Calculated properties

* TlPdF6 (P-1): r²SCAN+rVV10 modulus of rigidity 18 GPa, Young's modulus 48 GPa